DFT results

[DFT (PBEsol)] kesterite Cu2CdGeS4: hole effective mass (harmonic mean over directions) = 0.201 mₑ, G_VRH = 29.53 GPa, VRH Young's modulus = 78.81 GPa, elastic constant C11 = 103.0 GPa, elastic constant C12 = 65.36 GPa, elastic constant C13 = 67.97 GPa